Relaxed structures from a DFT study of N on Si's site at the C core of the Lomer edge dislocation in SiC (F-43m)

They can include metastable forms and reference structures, such as a clean host or a free molecule. Learned potentials proposed many of the starting structures, and made any amorphous part.

The defect in the dipole's cell (C280NSi279, charge +1), relaxed in r2SCAN:
560
Lattice="15.3561 -15.482 -1.5404 15.3562 15.482 1.5401 0 0 12.3218" pbc="T T T"
Si 15.314 -13.821 0
C 13.91 -12.655 0.001
C 16.964 -12.726 0
Si 15.74 -9.4 0
Si 18.824 -9.443 0
Si 12.725 -9.329 -0.001
Si 9.686 -9.241 -0.003
C 20.429 -8.352 0
C 14.262 -8.273 -0.002
C 17.306 -8.306 -0.001
C 8.187 -8.194 -0.001
C 11.236 -8.247 -0.024
Si 6.65 -5.159 0
Si 9.725 -5.159 0
Si 12.728 -5.077 -0.002
Si 15.728 -4.991 -0.001
Si 18.818 -4.947 0
Si 21.965 -4.878 0
Si 25.122 -4.878 0
C 8.187 -4.176 0
C 5.18 -4.06 0
C 11.195 -4.06 0
C 14.159 -3.912 -0.001
C 17.211 -3.861 0
C 20.339 -3.786 0
C 26.749 -3.786 0
C 23.544 -3.687 0
Si 7.037 -1.038 0.001
Si 9.337 -1.038 0.001
Si 4.177 -0.677 0
Si 12.197 -0.677 0
Si 1.127 -0.585 0
Si 15.248 -0.585 0
Si 18.351 -0.518 0
Si 28.737 -0.518 0
Si 21.543 -0.371 0
Si 25.544 -0.371 0
C 23.544 3.412 1.347
C 15.067 -14.907 1.54
Si 14.076 -11.567 1.541
Si 17.123 -11.632 1.541
C 18.758 -10.56 1.54
C 15.662 -10.491 1.54
C 12.675 -10.378 1.54
Si 8.187 -7.182 1.544
Si 11.257 -7.205 1.531
Si 14.282 -7.202 1.538
Si 17.322 -7.193 1.54
Si 20.434 -7.202 1.54
Si 23.544 -7.206 1.54
C 6.643 -6.181 1.537
C 9.732 -6.181 1.537
C 12.764 -6.135 1.531
C 15.781 -6.086 1.539
C 18.865 -6.073 1.54
C 21.988 -6.032 1.54
Si 8.187 -3.173 1.541
Si 5.252 -3.016 1.541
Si 11.123 -3.017 1.54
Si 14.037 -2.825 1.54
Si 17.093 -2.76 1.54
Si 20.254 -2.664 1.541
Si 26.834 -2.664 1.541
Si 23.544 -2.534 1.54
C 6.772 -2.049 1.541
C 9.603 -2.049 1.541
C 3.93 -1.76 1.54
C 12.445 -1.76 1.54
C 15.462 -1.673 1.54
C 18.557 -1.611 1.54
C 28.53 -1.611 1.54
C 21.77 -1.472 1.541
C 25.317 -1.472 1.541
Si 6.233 1.436 1.54
Si 10.142 1.435 1.54
Si 3.047 1.597 1.54
Si 13.328 1.598 1.54
Si 16.417 1.66 1.54
Si 19.434 1.752 1.541
Si 27.653 1.752 1.541
Si 22.254 2.112 1.493
Si 24.834 2.112 1.493
C 8.187 2.41 1.54
C 4.777 2.656 1.54
C 11.598 2.655 1.54
C 14.767 2.756 1.54
C 17.821 2.827 1.541
C 20.7 3.044 1.541
C 26.387 3.045 1.541
Si 6.621 5.946 1.54
Si 9.754 5.946 1.54
Si 12.907 6.039 1.54
Si 15.991 6.082 1.54
Si 19.006 6.153 1.539
Si 22.045 6.241 1.537
C 8.187 7.113 1.54
C 11.302 7.13 1.54
C 14.425 7.176 1.54
C 17.469 7.209 1.538
C 20.495 7.235 1.517
Si 19.003 10.405 1.538
Si 12.913 10.534 1.54
Si 16.003 10.491 1.54
C 14.52 11.621 1.54
C 17.572 11.57 1.54
C 22.724 1.126 3.046
C 24.363 1.126 3.046
Si 23.544 4.299 3.031
Si 15.317 -13.822 3.081
C 13.917 -12.654 3.081
C 16.969 -12.726 3.081
Si 15.749 -9.398 3.081
Si 18.828 -9.442 3.081
Si 12.739 -9.322 3.081
Si 9.727 -9.213 3.083
C 20.431 -8.351 3.081
C 14.275 -8.267 3.08
C 17.313 -8.304 3.081
C 8.187 -8.202 3.079
C 11.266 -8.217 3.078
Si 6.649 -5.164 3.08
Si 9.726 -5.164 3.08
Si 12.728 -5.081 3.077
Si 15.729 -4.992 3.08
Si 18.819 -4.946 3.081
Si 21.966 -4.876 3.081
Si 25.121 -4.876 3.081
C 8.187 -4.181 3.08
C 5.18 -4.063 3.079
C 11.195 -4.063 3.079
C 14.158 -3.915 3.078
C 17.212 -3.861 3.08
C 20.339 -3.785 3.081
C 26.748 -3.785 3.081
C 23.544 -3.685 3.081
Si 7.037 -1.039 3.081
Si 9.337 -1.039 3.081
Si 4.177 -0.678 3.081
Si 12.197 -0.678 3.081
Si 1.128 -0.585 3.081
Si 15.247 -0.585 3.08
Si 18.352 -0.516 3.08
Si 28.735 -0.516 3.08
Si 21.55 -0.34 3.067
Si 25.538 -0.34 3.067
C 5.896 0.376 3.081
C 10.479 0.376 3.081
C 2.798 0.514 3.081
C 13.577 0.514 3.08
C 16.664 0.575 3.08
C 19.761 0.676 3.08
C 27.326 0.676 3.08
Si 8.187 3.578 3.081
Si 4.907 3.762 3.081
Si 11.468 3.762 3.081
Si 14.608 3.849 3.081
Si 17.655 3.915 3.082
Si 20.604 4.097 3.083
Si 26.484 4.097 3.083
C 6.596 4.784 3.081
C 9.779 4.784 3.081
C 12.973 4.921 3.081
C 16.069 4.991 3.081
C 19.056 5.104 3.08
C 22.014 5.26 3.079
C 25.073 5.26 3.079
Si 11.297 8.279 3.081
Si 14.409 8.288 3.08
Si 17.449 8.28 3.078
Si 20.474 8.276 3.071
C 18.967 9.347 3.072
C 12.866 9.409 3.081
C 15.949 9.396 3.079
C 9.743 9.45 3.081
Si 14.638 12.722 3.081
Si 17.694 12.657 3.08
C 16.269 13.809 3.08
C 15.069 -14.908 4.621
Si 14.078 -11.565 4.621
Si 17.126 -11.632 4.621
C 18.76 -10.56 4.621
C 15.665 -10.49 4.621
C 12.68 -10.375 4.621
Si 8.187 -7.186 4.621
Si 11.27 -7.192 4.621
Si 14.287 -7.198 4.621
Si 17.326 -7.192 4.621
Si 20.435 -7.201 4.621
Si 23.544 -7.205 4.621
C 6.641 -6.182 4.621
C 9.733 -6.182 4.621
C 12.774 -6.126 4.621
C 15.786 -6.084 4.621
C 18.867 -6.071 4.622
C 21.989 -6.03 4.621
Si 8.187 -3.176 4.621
Si 5.251 -3.019 4.621
Si 11.124 -3.019 4.621
Si 14.036 -2.828 4.621
Si 17.094 -2.76 4.621
Si 20.257 -2.655 4.617
Si 26.83 -2.655 4.617
Si 23.544 -2.525 4.618
C 6.772 -2.051 4.621
C 9.603 -2.051 4.621
C 3.93 -1.762 4.621
C 12.444 -1.761 4.621
C 15.461 -1.675 4.621
C 18.557 -1.609 4.62
C 28.53 -1.609 4.62
C 21.777 -1.454 4.614
C 25.31 -1.455 4.614
Si 6.234 1.436 4.621
Si 10.14 1.435 4.621
Si 3.049 1.597 4.621
Si 13.326 1.597 4.621
Si 16.414 1.66 4.621
Si 19.434 1.759 4.622
Si 27.654 1.759 4.621
Si 22.251 2.101 4.614
Si 24.836 2.101 4.614
C 8.187 2.409 4.621
C 4.779 2.655 4.621
C 11.595 2.655 4.621
C 14.762 2.756 4.621
C 17.814 2.828 4.621
C 20.697 3.051 4.621
C 26.391 3.051 4.621
C 23.544 3.333 4.591
Si 6.622 5.947 4.621
Si 9.753 5.947 4.621
Si 12.903 6.04 4.621
Si 15.982 6.084 4.621
Si 18.992 6.16 4.621
Si 22.004 6.269 4.623
C 8.187 7.114 4.621
C 11.299 7.131 4.621
C 14.418 7.178 4.621
C 17.456 7.215 4.62
C 20.465 7.265 4.618
Si 19.003 10.401 4.617
Si 12.912 10.535 4.621
Si 16.002 10.49 4.62
C 14.519 11.621 4.62
C 17.572 11.567 4.618
Si 15.317 -13.822 6.161
C 13.917 -12.654 6.161
C 16.969 -12.726 6.161
Si 15.749 -9.398 6.161
Si 18.828 -9.442 6.161
Si 12.739 -9.322 6.161
Si 9.727 -9.213 6.159
C 20.431 -8.351 6.161
C 14.275 -8.267 6.162
C 17.313 -8.304 6.161
C 8.187 -8.202 6.162
C 11.266 -8.217 6.164
Si 6.649 -5.164 6.162
Si 9.726 -5.164 6.161
Si 12.728 -5.081 6.165
Si 15.729 -4.991 6.162
Si 18.822 -4.943 6.161
Si 21.967 -4.872 6.161
Si 25.12 -4.872 6.161
C 8.187 -4.181 6.162
C 5.18 -4.063 6.162
C 11.195 -4.063 6.162
C 14.159 -3.914 6.164
C 17.213 -3.86 6.162
C 20.343 -3.777 6.161
C 26.744 -3.777 6.161
C 23.544 -3.678 6.161
Si 7.038 -1.039 6.16
Si 9.337 -1.04 6.16
Si 4.178 -0.678 6.161
Si 12.197 -0.678 6.161
Si 1.128 -0.586 6.161
Si 15.247 -0.586 6.161
Si 18.352 -0.514 6.161
Si 28.736 -0.514 6.161
Si 21.55 -0.35 6.161
Si 25.538 -0.35 6.161
C 5.897 0.376 6.161
C 10.478 0.376 6.161
C 2.799 0.513 6.161
C 13.576 0.513 6.161
C 16.662 0.574 6.161
C 19.76 0.676 6.161
C 27.328 0.676 6.161
C 22.725 1.089 6.161
C 24.362 1.089 6.161
Si 8.187 3.578 6.161
Si 4.908 3.762 6.161
Si 11.467 3.761 6.161
Si 14.605 3.85 6.161
Si 17.653 3.917 6.161
Si 20.602 4.101 6.161
Si 26.485 4.101 6.161
Si 23.544 4.29 6.161
C 6.596 4.784 6.161
C 9.779 4.784 6.161
C 12.971 4.922 6.161
C 16.066 4.992 6.161
C 19.051 5.107 6.161
C 22.013 5.263 6.161
C 25.074 5.263 6.161
Si 11.296 8.281 6.162
Si 14.406 8.29 6.162
Si 17.444 8.284 6.161
Si 20.461 8.29 6.161
C 12.864 9.411 6.162
C 15.945 9.398 6.161
C 18.957 9.356 6.161
C 9.742 9.452 6.162
Si 14.637 12.722 6.161
Si 17.695 12.654 6.161
C 16.27 13.807 6.161
C 15.067 -14.907 7.702
Si 14.076 -11.567 7.7
Si 17.123 -11.633 7.701
C 18.758 -10.561 7.701
C 15.662 -10.491 7.701
C 12.675 -10.378 7.702
Si 8.187 -7.182 7.698
Si 11.257 -7.205 7.711
Si 14.282 -7.202 7.703
Si 17.323 -7.193 7.701
Si 20.434 -7.202 7.701
Si 23.544 -7.205 7.701
C 6.643 -6.181 7.704
C 9.732 -6.181 7.704
C 12.764 -6.135 7.71
C 15.782 -6.086 7.703
C 18.866 -6.072 7.701
C 21.988 -6.03 7.701
Si 8.187 -3.173 7.7
Si 5.251 -3.016 7.701
Si 11.123 -3.017 7.701
Si 14.038 -2.825 7.702
Si 17.094 -2.759 7.702
Si 20.258 -2.655 7.704
Si 26.83 -2.655 7.704
Si 23.544 -2.525 7.704
C 6.772 -2.049 7.701
C 9.603 -2.049 7.701
C 3.93 -1.76 7.701
C 12.445 -1.76 7.701
C 15.462 -1.673 7.702
C 18.558 -1.608 7.702
C 28.53 -1.608 7.702
C 21.777 -1.454 7.708
C 25.31 -1.454 7.708
Si 6.235 1.435 7.701
Si 10.14 1.435 7.701
Si 3.049 1.597 7.701
Si 13.326 1.597 7.701
Si 16.414 1.66 7.701
Si 19.434 1.759 7.7
Si 27.654 1.759 7.7
Si 22.251 2.101 7.708
Si 24.836 2.101 7.708
C 8.187 2.409 7.701
C 4.779 2.655 7.701
C 11.595 2.655 7.701
C 14.762 2.756 7.701
C 17.814 2.828 7.701
C 20.697 3.051 7.701
C 26.391 3.051 7.701
C 23.544 3.333 7.731
Si 6.622 5.947 7.701
Si 9.753 5.947 7.701
Si 12.903 6.04 7.701
Si 15.982 6.084 7.701
Si 18.992 6.16 7.701
Si 22.004 6.269 7.699
C 8.187 7.114 7.701
C 11.299 7.131 7.701
C 14.418 7.177 7.701
C 17.456 7.215 7.702
C 20.465 7.265 7.704
Si 19.002 10.401 7.705
Si 12.91 10.539 7.702
Si 16.002 10.49 7.702
C 14.518 11.622 7.702
C 17.572 11.567 7.704
Si 15.314 -13.821 9.242
C 13.91 -12.655 9.241
C 16.964 -12.726 9.241
Si 15.74 -9.4 9.241
Si 18.824 -9.442 9.241
Si 12.725 -9.329 9.243
Si 9.686 -9.241 9.245
C 20.429 -8.351 9.241
C 14.262 -8.273 9.244
C 17.307 -8.306 9.242
C 8.187 -8.194 9.243
Si 6.65 -5.159 9.241
Si 9.725 -5.159 9.241
Si 12.729 -5.077 9.243
Si 15.728 -4.991 9.242
Si 18.819 -4.946 9.241
Si 21.966 -4.876 9.241
Si 25.122 -4.876 9.241
C 8.187 -4.176 9.241
C 5.18 -4.06 9.242
C 11.195 -4.06 9.242
C 14.159 -3.912 9.242
C 17.212 -3.861 9.241
C 20.339 -3.785 9.24
C 26.748 -3.785 9.24
C 23.544 -3.685 9.241
Si 7.038 -1.038 9.241
Si 9.337 -1.038 9.241
Si 4.178 -0.677 9.242
Si 12.197 -0.677 9.241
Si 1.127 -0.584 9.242
Si 15.248 -0.584 9.242
Si 18.352 -0.515 9.241
Si 28.735 -0.515 9.241
C 5.896 0.377 9.241
C 10.479 0.377 9.241
C 2.798 0.514 9.242
C 13.577 0.514 9.242
C 16.664 0.575 9.242
C 19.762 0.676 9.242
C 27.326 0.676 9.242
Si 8.187 3.578 9.242
Si 4.907 3.762 9.241
Si 11.468 3.761 9.241
Si 14.608 3.849 9.241
Si 17.655 3.915 9.24
Si 20.604 4.097 9.239
Si 26.484 4.097 9.239
C 6.596 4.784 9.242
C 9.779 4.784 9.242
C 12.973 4.921 9.241
C 16.069 4.991 9.241
C 19.056 5.104 9.242
C 22.014 5.26 9.243
C 25.073 5.26 9.243
Si 11.297 8.28 9.241
Si 14.408 8.289 9.242
Si 17.449 8.28 9.244
C 12.865 9.41 9.241
C 15.949 9.396 9.243
C 9.743 9.452 9.241
Si 14.637 12.723 9.242
Si 17.693 12.657 9.242
C 16.269 13.809 9.242
C 11.236 -8.247 9.265
Si 21.55 -0.34 9.255
Si 25.538 -0.34 9.255
C 22.724 1.126 9.276
C 24.363 1.126 9.276
Si 23.544 4.299 9.291
Si 20.474 8.276 9.251
C 18.967 9.347 9.25
C 15.066 -14.907 10.782
Si 14.049 -11.57 10.782
Si 17.112 -11.633 10.782
C 18.751 -10.561 10.782
C 15.642 -10.493 10.782
C 12.624 -10.382 10.782
Si 8.187 -7.176 10.782
Si 11.259 -7.195 10.782
Si 14.28 -7.201 10.782
Si 17.321 -7.193 10.781
Si 20.433 -7.203 10.781
Si 23.544 -7.206 10.781
C 6.644 -6.176 10.782
C 9.731 -6.176 10.782
C 12.766 -6.129 10.782
C 15.78 -6.086 10.781
C 18.864 -6.073 10.781
C 21.987 -6.032 10.781
Si 8.187 -3.172 10.782
Si 5.252 -3.015 10.782
Si 11.123 -3.015 10.782
Si 14.037 -2.824 10.782
Si 17.093 -2.76 10.781
Si 20.254 -2.664 10.78
Si 26.834 -2.664 10.78
Si 23.544 -2.534 10.781
C 6.772 -2.048 10.782
C 9.603 -2.048 10.782
C 3.93 -1.759 10.782
C 12.445 -1.759 10.782
C 15.462 -1.673 10.782
C 18.557 -1.611 10.781
C 28.53 -1.611 10.781
C 21.77 -1.472 10.781
C 25.317 -1.472 10.781
Si 6.233 1.436 10.782
Si 10.142 1.436 10.782
Si 3.047 1.598 10.782
Si 13.328 1.598 10.782
Si 16.417 1.661 10.782
Si 19.434 1.752 10.781
Si 27.653 1.752 10.781
Si 22.254 2.112 10.829
Si 24.834 2.113 10.829
C 8.187 2.41 10.782
C 4.777 2.656 10.782
C 11.598 2.655 10.782
C 14.767 2.756 10.782
C 17.821 2.827 10.781
C 20.7 3.044 10.781
C 26.387 3.045 10.781
Si 6.621 5.946 10.782
Si 9.754 5.946 10.782
Si 12.907 6.039 10.782
Si 15.991 6.082 10.782
Si 19.006 6.153 10.783
Si 22.045 6.241 10.785
C 8.187 7.113 10.781
C 11.302 7.13 10.782
C 14.424 7.176 10.782
C 17.469 7.209 10.784
C 20.495 7.235 10.805
Si 19.002 10.405 10.784
Si 12.912 10.535 10.781
Si 16.003 10.491 10.782
C 14.519 11.621 10.782
C 17.572 11.57 10.782
C 23.544 3.412 10.975
C 5.896 0.377 12.322
C 10.479 0.377 12.322
C 2.797 0.514 12.322
C 13.577 0.514 12.322
C 16.665 0.575 12.322
C 19.761 0.672 12.322
C 27.326 0.672 12.322
C 22.724 1.058 12.322
C 24.363 1.058 12.322
Si 8.187 3.578 12.322
Si 4.903 3.762 12.322
Si 11.472 3.761 12.322
Si 14.619 3.849 12.322
Si 17.682 3.912 12.322
Si 20.653 4.069 12.322
Si 26.434 4.07 12.322
N 23.544 4.269 12.322
C 6.594 4.785 12.322
C 9.781 4.784 12.322
C 12.98 4.921 12.322
C 16.089 4.989 12.322
C 19.107 5.1 12.322
C 22.21 5.134 12.322
C 24.877 5.134 12.322
Si 11.298 8.279 12.322
Si 14.41 8.288 12.322
Si 17.451 8.281 12.322
Si 20.472 8.287 12.322
C 9.744 9.45 12.322
C 12.867 9.408 12.322
C 15.95 9.396 12.322
C 18.965 9.352 12.322
Si 14.638 12.722 12.322
Si 17.694 12.658 12.322
C 16.269 13.809 12.322
